DFT-r2SCAN gives Ni5Sc6 (space group No. 71) a net magnetic moment μ of 0.00 μB/atom.